Relaxed structures from a DFT study of the reaction O-H* + Si2Cl6 → O-Si(SiCl3)Cl2* + HCl (first ligand exchange; SiCl3 = trichlorosilyl) on α-quartz SiO2(0001) with 9.7 geminal silanols per nm²

They can include metastable forms and reference structures, such as a clean host or a free molecule. Learned potentials proposed many of the starting structures, and made any amorphous part.

A slab (Cl5H27O84Si37), relaxed in r2SCAN+rVV10 with the first 56 atoms held:
153
Lattice="12.8783 0 0 -6.4392 11.153 0 0 0 27.5" pbc="T T F"
O 4.898 0.035 6
H 0.004 0.703 6.009
O 0.299 1.628 6
H 8.283 2.296 6.009
O 8.578 3.221 6
H 3.683 3.89 6.009
O 3.978 4.815 6
H -0.916 5.483 6.009
O -0.621 6.408 6
H 7.363 7.076 6.009
O 7.658 8.001 6
H 2.764 8.669 6.009
O 3.058 9.595 6
H -1.836 10.263 6.009
H 6.634 0.006 6.192
H 2.035 1.599 6.192
H 10.314 3.192 6.192
H 5.714 4.786 6.192
H 1.115 6.379 6.192
H -3.484 7.972 6.192
H 4.794 9.565 6.192
O 7.541 0.274 6.441
O 2.942 1.867 6.441
O -1.658 3.46 6.441
O 6.621 5.053 6.441
O 2.022 6.647 6.441
O -2.578 8.24 6.441
O 5.701 9.833 6.441
Si 4.106 0.968 7.098
Si -0.493 2.562 7.098
Si 7.786 4.155 7.098
Si 3.187 5.748 7.098
Si -1.413 7.341 7.098
Si 6.866 8.935 7.098
Si 2.267 10.528 7.098
O 9.677 0.513 7.697
O 5.077 2.107 7.697
O 0.478 3.7 7.697
O 8.757 5.293 7.697
O 4.157 6.887 7.697
O -0.442 8.48 7.697
O -5.042 10.073 7.697
O -0.869 1.538 8.291
O 7.41 3.131 8.291
O 2.81 4.724 8.291
O -1.789 6.317 8.291
O 6.49 7.911 8.291
O 1.891 9.504 8.291
O -2.709 11.097 8.291
Si 10.744 0.739 8.89
Si 6.144 2.333 8.89
Si 1.545 3.926 8.89
Si -3.054 5.519 8.89
Si 5.225 7.113 8.89
Si 0.625 8.706 8.89
Si -3.974 10.299 8.89
O 6.621 0.916 9.493
O 2.011 2.509 9.497
O 10.292 4.098 9.487
O 5.702 5.692 9.476
O 1.097 7.289 9.489
O -3.492 8.884 9.489
O 4.796 10.471 9.468
O 10.065 1.568 10.098
O 5.461 3.167 10.09
O 0.862 4.772 10.093
O 9.155 6.36 10.098
O 4.543 7.944 10.093
O -0.057 9.54 10.095
O -4.67 11.13 10.085
Si 1.718 1.465 10.696
Si 10.017 3.064 10.698
Si 5.424 4.662 10.689
Si 0.829 6.264 10.709
Si -3.765 7.855 10.705
Si 4.507 9.444 10.68
Si -0.107 11.034 10.7
O 0.254 1.67 11.348
O 3.042 9.676 11.314
O 4.872 0.095 11.355
O 8.556 3.26 11.359
O 3.972 4.877 11.358
O -0.602 6.505 11.418
O 7.657 8.069 11.371
O 7.458 0.098 11.843
O 2.84 1.681 11.838
O -1.728 3.301 11.827
O 6.564 4.899 11.81
O 1.979 6.5 11.823
O -2.628 8.096 11.831
O 5.628 9.67 11.82
Si 4.152 1.006 12.481
Si -0.432 2.602 12.478
Si 7.857 4.204 12.47
Si 3.272 5.805 12.482
Si -1.346 7.419 12.53
Si 6.941 9.008 12.479
Si 2.343 10.574 12.46
O 9.832 0.519 12.993
O 5.193 2.141 12.965
O 0.66 3.677 12.978
O 8.938 5.283 12.976
O 4.339 6.895 13.001
O -4.898 10.131 12.976
O -0.312 8.527 13.1
O 1.952 9.67 13.742
O 3.749 0.147 13.79
O -0.875 1.766 13.788
O 7.391 3.37 13.777
O 2.825 4.947 13.775
O -1.806 6.553 13.81
O 6.506 8.163 13.789
Si 6.121 2.489 14.244
Si 10.756 0.862 14.282
Si 1.583 4.032 14.262
Si -3.044 5.63 14.285
Si 5.27 7.246 14.282
Si 0.746 8.756 14.295
Si -3.967 10.423 14.281
O 6.835 1.193 14.913
O 1.477 7.465 14.927
O 2.328 2.796 14.986
O -2.28 4.378 14.969
O 6.018 5.983 14.967
O -3.341 9.129 14.983
O 5.051 10.764 14.991
H 6.329 0.387 15.079
H 1.061 6.59 15.109
H 1.934 1.913 15.164
H 10.186 3.516 15.178
H 5.593 5.126 15.172
H -3.77 8.275 15.164
H 4.643 9.9 15.196
H 0.633 0.025 15.308
O 1.584 0.227 15.278
H 8.905 1.55 15.337
O 9.849 1.771 15.298
H 4.269 3.179 15.288
O 5.224 3.375 15.282
H -0.294 4.76 15.274
O 0.664 4.94 15.269
H 7.922 6.265 15.264
O 8.875 6.469 15.306
H 3.415 7.89 15.342
O 4.36 8.12 15.323
O -0.013 9.579 15.495
Si 0.188 9.709 17.103
Cl -1.479 6.584 17.459
Cl 2.048 10.483 17.467
Cl -1.243 10.999 17.749
Cl 1.765 6.662 18.222
Si 0.015 7.698 18.278
Cl -0.434 8.124 20.215

A slab (Cl5H27O84Si37), relaxed in r2SCAN+rVV10 with the first 56 atoms held:
153
Lattice="12.8783 0 0 -6.4392 11.153 0 0 0 27.5" pbc="T T F"
O 4.898 0.035 6
H 0.004 0.703 6.009
O 0.299 1.628 6
H 8.283 2.296 6.009
O 8.578 3.222 6
H 3.683 3.89 6.009
O 3.978 4.815 6
H -0.916 5.483 6.009
O -0.621 6.408 6
H 7.363 7.076 6.009
O 7.658 8.001 6
H 2.764 8.669 6.009
O 3.058 9.595 6
H -1.836 10.263 6.009
H 6.634 0.006 6.192
H 2.035 1.599 6.192
H 10.314 3.192 6.192
H 5.714 4.786 6.192
H 1.115 6.379 6.192
H -3.484 7.972 6.192
H 4.794 9.565 6.192
O 7.541 0.274 6.441
O 2.942 1.867 6.441
O -1.658 3.46 6.441
O 6.621 5.054 6.441
O 2.022 6.647 6.441
O -2.578 8.24 6.441
O 5.701 9.833 6.441
Si 4.106 0.968 7.098
Si -0.493 2.562 7.098
Si 7.786 4.155 7.098
Si 3.186 5.748 7.098
Si -1.413 7.342 7.098
Si 6.866 8.935 7.098
Si 2.267 10.528 7.098
O 9.677 0.514 7.697
O 5.077 2.107 7.697
O 0.478 3.7 7.697
O 8.757 5.293 7.697
O 4.157 6.887 7.697
O -0.442 8.48 7.697
O -5.042 10.073 7.697
O -0.869 1.538 8.291
O 7.41 3.131 8.291
O 2.81 4.724 8.291
O -1.789 6.317 8.291
O 6.49 7.911 8.291
O 1.891 9.504 8.291
O -2.709 11.097 8.291
Si 10.744 0.739 8.89
Si 6.144 2.333 8.89
Si 1.545 3.926 8.89
Si -3.054 5.519 8.89
Si 5.224 7.113 8.89
Si 0.625 8.706 8.89
Si -3.974 10.299 8.89
O 6.617 0.914 9.489
O 2.017 2.51 9.494
O 10.291 4.097 9.486
O 5.702 5.694 9.482
O 1.096 7.287 9.488
O -3.495 8.881 9.483
O 4.785 10.469 9.472
O 10.069 1.568 10.099
O 5.465 3.168 10.094
O 0.863 4.768 10.094
O 9.153 6.359 10.098
O 4.538 7.943 10.092
O -0.053 9.54 10.097
O -4.661 11.133 10.089
Si 1.736 1.47 10.7
Si 10.023 3.064 10.699
Si 5.43 4.663 10.695
Si 0.829 6.26 10.706
Si -3.765 7.854 10.701
Si 4.501 9.441 10.684
Si -0.103 11.034 10.7
O 3.041 9.666 11.337
O 4.88 0.086 11.365
O 0.277 1.68 11.36
O 8.565 3.257 11.367
O 3.978 4.874 11.369
O -0.609 6.489 11.407
O 7.66 8.071 11.372
O 7.47 0.112 11.833
O 2.867 1.692 11.833
O -1.716 3.306 11.821
O 6.573 4.897 11.813
O 1.978 6.497 11.82
O -2.624 8.099 11.821
O 5.628 9.67 11.817
Si 4.166 1.003 12.491
Si -0.418 2.617 12.48
Si 7.865 4.203 12.477
Si 3.274 5.81 12.484
Si -1.342 7.417 12.514
Si 6.941 9.011 12.477
Si 2.345 10.587 12.467
O 9.843 0.529 12.989
O 5.225 2.114 12.989
O 0.662 3.701 12.986
O 8.95 5.279 12.981
O 4.34 6.906 12.994
O -4.904 10.141 12.97
O -0.286 8.517 13.056
O 3.739 0.152 13.795
O -0.866 1.784 13.79
O 7.401 3.373 13.787
O 2.828 4.964 13.786
O -1.804 6.571 13.806
O 6.509 8.167 13.788
O 1.928 9.717 13.766
Si 10.764 0.879 14.277
Si 6.144 2.48 14.27
Si 1.584 4.052 14.273
Si -3.039 5.646 14.29
Si 5.269 7.254 14.277
Si 0.732 8.773 14.282
Si -3.979 10.432 14.279
O 1.479 7.497 14.927
O 6.895 1.215 14.962
O 2.328 2.809 14.989
O -2.265 4.408 14.993
O 6.012 5.988 14.962
O -3.349 9.132 14.97
O 5.064 10.781 14.986
H 1.062 6.63 15.134
H 6.425 0.41 15.215
H 1.928 1.931 15.169
H 10.205 3.544 15.196
H 5.587 5.134 15.172
H 7.916 6.275 15.249
H -3.781 8.279 15.154
H 4.653 9.921 15.199
H 0.619 0.029 15.303
O 1.571 0.227 15.28
H 8.9 1.582 15.3
O 9.851 1.784 15.291
H 4.274 3.17 15.285
O 5.23 3.362 15.297
H -0.291 4.779 15.283
O 0.668 4.956 15.287
O 8.867 6.484 15.298
H 3.415 7.906 15.336
O 4.361 8.133 15.315
O -0.09 9.577 15.454
Si -0.514 9.278 16.995
Cl -1.46 7.49 17.195
Cl 2.711 10.603 17.558
Cl -1.703 10.825 17.569
Cl 2.277 7.399 18.303
Si 1.401 9.237 18.333
Cl 0.957 9.733 20.253

A slab (Cl5H27O84Si37), relaxed in r2SCAN+rVV10 with the first 56 atoms held:
153
Lattice="12.8783 0 0 -6.4392 11.153 0 0 0 27.5" pbc="T T F"
O 4.898 0.035 6
H 0.004 0.703 6.009
O 0.299 1.628 6
H 8.283 2.296 6.009
O 8.578 3.221 6
H 3.683 3.89 6.009
O 3.978 4.815 6
H -0.916 5.483 6.009
O -0.621 6.408 6
H 7.363 7.076 6.009
O 7.658 8.001 6
H 2.764 8.669 6.009
O 3.058 9.595 6
H -1.836 10.263 6.009
H 6.634 0.006 6.192
H 2.035 1.599 6.192
H 10.314 3.192 6.192
H 5.714 4.786 6.192
H 1.115 6.379 6.192
H -3.484 7.972 6.192
H 4.794 9.565 6.192
O 7.541 0.274 6.441
O 2.942 1.867 6.441
O -1.658 3.46 6.441
O 6.621 5.053 6.441
O 2.022 6.647 6.441
O -2.578 8.24 6.441
O 5.701 9.833 6.441
Si 4.106 0.968 7.098
Si -0.493 2.562 7.098
Si 7.786 4.155 7.098
Si 3.187 5.748 7.098
Si -1.413 7.341 7.098
Si 6.866 8.935 7.098
Si 2.267 10.528 7.098
O 9.677 0.513 7.697
O 5.077 2.107 7.697
O 0.478 3.7 7.697
O 8.757 5.293 7.697
O 4.157 6.887 7.697
O -0.442 8.48 7.697
O -5.042 10.073 7.697
O -0.869 1.538 8.291
O 7.41 3.131 8.291
O 2.81 4.724 8.291
O -1.789 6.317 8.291
O 6.49 7.911 8.291
O 1.891 9.504 8.291
O -2.709 11.097 8.291
Si 10.744 0.739 8.89
Si 6.144 2.333 8.89
Si 1.545 3.926 8.89
Si -3.054 5.519 8.89
Si 5.225 7.113 8.89
Si 0.625 8.706 8.89
Si -3.974 10.299 8.89
O 6.609 0.907 9.478
O 2.018 2.504 9.475
O 10.279 4.096 9.486
O 5.7 5.695 9.488
O 1.132 7.287 9.461
O -3.511 8.879 9.494
O 4.785 10.484 9.508
O 10.049 1.581 10.089
O 5.484 3.172 10.102
O 0.862 4.758 10.09
O 9.146 6.351 10.098
O 4.546 7.95 10.092
O -0.053 9.533 10.098
O -4.656 11.133 10.094
Si 1.747 1.477 10.692
Si 10.009 3.072 10.706
Si 5.44 4.666 10.707
Si 0.834 6.259 10.671
Si -3.786 7.843 10.704
Si 4.506 9.438 10.709
Si -0.095 11.032 10.696
O -0.633 6.506 11.289
O 4.889 0.077 11.369
O 0.297 1.692 11.37
O 8.582 3.303 11.429
O 3.978 4.862 11.369
O 7.636 8.033 11.378
O 3.049 9.641 11.374
O 7.494 0.123 11.805
O 2.893 1.717 11.803
O -1.714 3.313 11.809
O 6.578 4.926 11.828
O 1.955 6.473 11.815
O -2.655 8.075 11.837
O 5.637 9.648 11.851
Si -1.325 7.399 12.44
Si 4.184 1.028 12.474
Si -0.414 2.64 12.471
Si 7.852 4.237 12.538
Si 3.25 5.784 12.479
Si 6.931 8.948 12.509
Si 2.344 10.588 12.481
O 9.871 0.513 12.984
O 5.266 2.11 12.973
O 0.632 3.757 12.97
O 4.307 6.893 12.981
O -0.279 8.506 12.965
O -4.875 10.026 13.037
O 8.904 5.33 13.099
O -1.701 6.486 13.714
O 3.715 0.201 13.78
O -0.857 1.811 13.786
O 7.352 3.414 13.831
O 2.812 4.956 13.792
O 6.469 8.085 13.805
O 1.88 9.757 13.786
Si 10.775 0.903 14.273
Si 6.157 2.423 14.298
Si 1.562 4.05 14.268
Si -2.936 5.637 14.307
Si 5.134 7.324 14.291
Si 0.631 8.847 14.262
Si -3.944 10.433 14.302
O 7.015 1.173 14.887
O 2.283 2.754 14.902
O 1.392 7.59 14.945
O -2.256 4.361 15.023
O -3.151 9.223 15.023
O 5.083 10.831 15.018
H 1.861 1.901 15.13
H 10.207 3.479 15.15
H 6.595 0.341 15.177
H 8.869 1.606 15.216
O 5.584 6.038 15.191
H 0.993 6.729 15.176
H 3.256 8.099 15.215
O 4.208 8.316 15.196
H 4.65 9.969 15.193
O 1.558 0.162 15.312
O 9.826 1.804 15.257
H 4.222 2.998 15.251
H -0.276 4.721 15.347
O 0.674 4.929 15.325
H -3.516 8.345 15.254
H -1.241 9.554 15.278
O -0.279 9.717 15.299
H -5.837 11.122 15.293
O 5.178 3.079 15.409
O -3.649 6.628 15.4
H 8.829 6.215 16.174
Si 5.931 5.822 16.755
Cl 7.457 4.471 17.025
Cl 6.672 7.609 17.472
Cl 3.246 3.553 17.969
Cl 2.781 6.824 17.984
Si 4.162 5.342 18.209
Cl 4.959 5.427 20.081
